Computed values

GFN1-xTB (tight binding) gives Bi2Te3 (R-3m, no. 166) (+1.6% equibiaxial strain in (0001), other strain components zero) a strain energy of 5.897 meV per atom and an average of the two in-plane principal stresses (tension taken as positive) of 1.823 GPa.
r2SCAN gives HfSiC2 (P3m1) (remark: doubtful) a formation energy of -0.2 eV/atom.
rev-vdW-DF2 predicts that TaSnSe4 (P2/m) (on the lattice of TaPtSe4) has a mean nearest-neighbour (NN) spacing of 2.594 Å and a mean distance between the tin site and the 6 closest atoms of 2.708 Å.
PBE predicts that NbMoO5 (Amm2) (at 6 GPa) has a length of lattice vector a of 3.791 Å, a b of 3.826 Å, a c lattice constant of 12.87 Å, a density of 4.785 g cm⁻³, a mean nearest-neighbour (NN) spacing of 1.893 Å and a minimum first-shell distance around O of 1.813 Å.
PBEsol predicts that LaGa2N3 (P-3m1, no. 164) has a bulk modulus of 162 GPa.
PET-OMat-S (machine-learned potential) predicts that C11b NbSi2 (I4/mmm) (+1% biaxial strain in the (001) plane, other dimensions held) has a lowest ω_opt(Γ) (< 0 if imaginary) of 224.0 1/cm.
PBE+U gives ScSb2CoO6 (C2/c, no. 15) a largest single-site spin moment (m_max) of 3.060 μ_B.
LDA gives V2W3C2N3 (Pm) (-1.5% biaxial strain in the (001) plane) a density of electronic states g(E) within roughly 0.2 eV on either side of the Fermi level of 0.184 states/eV per atom and an average of the two in-plane principal stresses (tension taken as positive) of -14.79 GPa.
PBE predicts that HfVS4 (P-3m1, no. 164) ((0001) plane strained biaxially by +1%) has a density of electronic states g(E) within roughly 0.4 eV on either side of the Fermi level of 0.400 states/eV per atom, a spin polarization ratio near the Fermi energy of 79.68 % and a largest single-site spin moment (m_max) of 1.405 μ_B.
SevenNet-0 (machine-learned potential) gives BaSrZr2O6 (Fm-3m, no. 225) a formation energy of -3.2 eV/atom.
TPSS gives diamond cubic Si (remark: doubtful: it includes the strain energy of another functional's geometry) a ΔE relative to the 2H diamond structure of -10.73 meV per atom.
rev-vdW-DF2 gives WZrTe4 (P-6m2) a mean atomic volume of 28 Å³ per atom.